Calculated properties

DD-RSH-CAM gives Ge on the S site in 1T-HfS2 (space group P-3m1, #164) (remark: a further charge may be stable) a highest stable charge q of 4 e.
r²SCAN with HSE06 band edges gives O on the N site in orthorhombic Si2CN4 (space group Aea2, #41) (on the 8b site with 1 C neighbours at a mean 1.21 Å) (remark: a further charge may be stable; this method missed its lab check) a highest stable charge q of 1 e and a lowest thermodynamically stable charge state of -1 e.
HSE06 predicts that Mo on Ta's site in Ta3N5 (space group Cmcm) (on the 8f site with 6 N neighbours at a mean 2.09 Å) has a highest stable charge q of 1 e and a lowest thermodynamically stable charge state of -1 e.
r²SCAN with HSE06 band edges gives Sn on the Pb site in orthorhombic ZrPbO3 (space group Pbam, #55) (on the 4g site with 4 O neighbours at a mean 2.50 Å) a highest stable charge q of 2 e.
DD-RSH-CAM predicts that Ta on the Al site in cubic AlIn3As4 (space group P-43m, #215) (an ordered alloy) has a highest stable charge q of 2 e and a lowest thermodynamically stable charge state of 0.00 e.
r²SCAN with HSE06 band edges gives interstitial Ru in monoclinic ZrO2 (space group P21/c) (remark: a lower state may be missing; the carriers may be the host's own; a charge may not be stable) a highest stable charge q of 5 e.
r²SCAN with HSE06 band edges gives Br on the Si site in FeSi-type RuSi (remark: a further charge may be stable; this method missed its lab check) a highest stable charge q of 1 e and a lowest thermodynamically stable charge state of 0.00 e.
r²SCAN with HSE06 band edges predicts that Ba on the Al site in sapphire (Al2O3) (remark: a further charge may be stable; this method missed its lab check) has a highest stable charge q of 0.00 e and a lowest thermodynamically stable charge state of -1 e.
HSE06 gives Si on the Te site in ZnTe (remark: a further charge may be stable) a highest stable charge q of 0.00 e and a lowest thermodynamically stable charge state of -2 e.
r²SCAN with HSE06 band edges gives a substitutional Cd dopant in Ge (remark: a further charge may be stable; this method missed its lab check) a highest stable charge q of 0.00 e and a lowest thermodynamically stable charge state of -2 e.
DD-RSH-CAM predicts that a substitutional Ni dopant in cubic C (space group Fd-3m, #227) (remark: this method missed its lab check) has a highest stable charge q of 2 e and a lowest thermodynamically stable charge state of -2 e.
DD-RSH-CAM gives Cl on the C site in 3C-SiC (space group F-43m, #216) (remark: a further charge may be stable) a highest stable charge q of 3 e and a lowest thermodynamically stable charge state of 0.00 e.
r²SCAN+rVV10 with HSE06 band edges gives Cu at an interstitial site in InP (remark: a lower state may be missing) a highest stable charge q of 1 e and a lowest thermodynamically stable charge state of 0.00 e.
r²SCAN with HSE06 band edges gives Ru on the Sr site in cubic TiSrO3 (space group Pm-3m, #221) (remark: a further charge may be stable) a highest stable charge q of 4 e.
DD-RSH-CAM predicts that Si on the As site in InAs (remark: this method missed its lab check) has a highest stable charge q of 0.00 e and a lowest thermodynamically stable charge state of -1 e.
HSE06 predicts that Al at an interstitial site in monoclinic B4C (space group Cm, #8) (remark: a lower state may be missing; a further charge may be stable; this method missed its lab check) has a highest stable charge q of 3 e and a lowest thermodynamically stable charge state of -2 e.